A V atom (in ClOV; bonded to O and Cl, and to 2 O of the surface) of the adsorbed product of the step O-VOCl2* + H → O-VOCl* + HCl (earlier: VOCl3 binds at O-H and loses Cl as HCl) on (101) surface of α-cristobalite SiO₂ with a single-silanol density of 4.9 nm⁻² (areal coverage of 0.61 per square nanometer) was studied in r2SCAN ΔSCF on r2SCAN+rVV10 geometries (remark: not checked against measurements; the product may have lower forms; about the mean of a spin-split line; less sure for a transition metal in a compound), where its initial-state part of the V 2p3/2 shift (relative to V bonded to O and 3 Cl in gaseous VOCl3) equals -1.88 eV.